crystal	symmetry	case	functional	remark	energy relative to the P-4m2 order [meV/atom]
orthorhombic ordered In₀.₅Ga₀.₅Sb	Ima2, No. 46	-	GGA-PBE	doubtful: it includes the strain energy of another functional's geometry	2.779
TiSi3O8	P-4m2	Pmm2 order	GGA-PBEsol	-	0.000
cubic ordered GaP₀.₅As₀.₅	F-43m, No. 216	-	GGA-PBEsol	-	1.650
orthorhombic ordered AlSb₀.₅As₀.₅	Ima2, No. 46	-	HSE06	doubtful: it includes the strain energy of another functional's geometry	3.379